{"compound": "W4Mo5", "space_group": "I4/mmm", "system": "(100) surface, ending in W2Mo over W2Mo", "method": "DFT (r2SCAN)", "work function [eV]": 4.0}
{"compound": "AuAg3Sr2", "space_group": "Cm", "system": "(001) slab, top layer SrAg, then Ag", "method": "DFT (r2SCAN)", "work function [eV]": 2.7}
{"compound": "Al12AuY4", "space_group": "Im-3m", "system": "(110) slab, top layer 2 Al, then Y2AuAl2", "method": "DFT (r2SCAN)", "work function [eV]": 4.4}
{"compound": "LaIr2Ge2", "space_group": "P4/nmm", "system": "(100) surface, ending in LaIr2Ge2 over LaIr2Ge2", "method": "DFT (r2SCAN)", "work function [eV]": 4.0}
{"compound": "Heusler InPd2Lu", "system": "(111) slab, top layer a half layer of In, then Pd", "method": "DFT (r2SCAN)", "work function [eV]": 4.4}
{"compound": "Mo2MgSi2", "space_group": "P4/mbm", "system": "(110) slab, top layer Mo, then Si", "method": "DFT (r2SCAN)", "work function [eV]": 3.7}
{"compound": "Nb2CuLaO7Br", "space_group": "P4/mmm", "system": "(001) slab, top layer a half layer of CuBr, then O", "method": "DFT (r2SCAN)", "work function [eV]": 6.8}
{"compound": "La5Si4", "space_group": "P41212", "system": "(110) slab, top layer a half layer of La, then 2 Si", "method": "DFT (r2SCAN)", "work function [eV]": 2.6}
{"compound": "SnGaAg2Ba", "space_group": "Imm2", "system": "(112) slab, top layer a half layer of Ga, then BaSn", "method": "DFT (r2SCAN)", "work function [eV]": 3.3}
{"compound": "Tl11Cd2Cs5", "space_group": "Amm2", "system": "(001) slab, top layer Cs (out of CsTl2), then 2 Cs, Tl, 2 Tl, 2 Cs and 2 Tl", "method": "DFT (r2SCAN)", "work function [eV]": 2.1}
{"compound": "Rh2B", "space_group": "Pnma", "system": "(001) slab, top layer Rh, then RhB", "method": "DFT (r2SCAN)", "work function [eV]": 4.8}
{"compound": "Fe5Co", "space_group": "P-3m1", "system": "(11-20) surface, ending in Fe5Co over Fe5Co", "method": "DFT (r2SCAN)", "work function [eV]": 4.9}
{"compound": "Al2GaAgSc4", "space_group": "R-3m", "system": "(10-11) slab, top layer a half layer of Al, then Sc and Ga", "method": "DFT (r2SCAN)", "work function [eV]": 3.5}
{"compound": "SnZnAu2Sr", "space_group": "I-4m2", "system": "(101) slab, top layer a half layer of Sr, then Sn", "method": "DFT (r2SCAN)", "work function [eV]": 3.0}
{"compound": "skutterudite-type NiSb3", "system": "(100) slab, top layer a half layer of Sb, then Sb and Ni", "method": "DFT (r2SCAN)", "work function [eV]": 4.5}
{"compound": "ZnPd2CaSr", "space_group": "Imm2", "system": "(101) slab, top layer a half layer of Zn, then Ca", "method": "DFT (r2SCAN)", "work function [eV]": 2.9}
{"compound": "Zn2Au2MgSc", "space_group": "P-3m1", "system": "(10-10) slab, top layer ScMg, then AuZn", "method": "DFT (r2SCAN)", "work function [eV]": 3.3}
{"compound": "Al2Pt2PdZr3Mg", "space_group": "Amm2", "system": "(011) slab, top layer ZrAl, then Pd", "method": "DFT (r2SCAN)", "work function [eV]": 4.3}
{"compound": "NiPd3Si4", "space_group": "P21/m", "system": "(012) surface, ending in 4 Si over NiPd3", "method": "DFT (r2SCAN)", "work function [eV]": 4.8}
{"compound": "UCu2Ge2", "space_group": "I4/mmm", "system": "(101) surface, ending in half a plane of U over Cu", "method": "DFT (r2SCAN)", "work function [eV]": 2.9}
{"compound": "Sn2Ag2Sr", "space_group": "I4/mmm", "system": "(101) slab, top layer Sr, then Ag", "method": "DFT (r2SCAN)", "work function [eV]": 2.3}
{"compound": "Pt3Ge2", "space_group": "Pnma", "system": "(100) slab, top layer 2 Pt, then Ge", "method": "DFT (r2SCAN)", "work function [eV]": 5.0}
{"compound": "MnCrV6", "space_group": "Amm2", "system": "(011) slab, top layer 2 V, then VCr", "method": "DFT (r2SCAN)", "work function [eV]": 4.0}
{"compound": "Rh6La2B", "space_group": "Fm-3m", "system": "(110) slab, top layer 4 Rh, then La2Rh2B", "method": "DFT (r2SCAN)", "work function [eV]": 4.1}
{"compound": "ScZrCo2Al", "space_group": "Imm2", "system": "(101) surface, ending in half a plane of Al over Sc", "method": "DFT (r2SCAN)", "work function [eV]": 3.5}
{"compound": "Cu3SmBa2O6", "space_group": "P4/mmm", "system": "(100) slab, top layer Cu0.5O (out of Cu3O4), then Ba2SmO2", "method": "DFT (r2SCAN)", "work function [eV]": 3.8}
{"compound": "Ni19Ge12", "space_group": "C2", "system": "(110) surface, ending in Ni6Ge2 over NiGe2", "method": "DFT (r2SCAN)", "work function [eV]": 4.8}
{"compound": "Sc3Mg4Al", "space_group": "Immm", "system": "(013) surface, ending in half a plane of Al over Mg", "method": "DFT (r2SCAN)", "work function [eV]": 3.5}
{"compound": "BiAg3Se4", "space_group": "C2/m", "system": "(110) slab, top layer a half layer of Ag, then 2 Se", "method": "DFT (r2SCAN)", "work function [eV]": 5.3}
{"compound": "Pt2Hf2Mg", "space_group": "P4/mbm", "system": "(100) slab, top layer Mg, then Pt", "method": "DFT (r2SCAN)", "work function [eV]": 4.0}
{"compound": "PtPdIrRu", "space_group": "P4mm", "system": "(101) slab, top layer Ir, then Pd", "method": "DFT (r2SCAN)", "work function [eV]": 5.0}
{"compound": "Zn3Pt2NiY3", "space_group": "P-62m", "system": "(10-10) slab, top layer a half layer of Zn, then YNiZn", "method": "DFT (r2SCAN)", "work function [eV]": 3.6}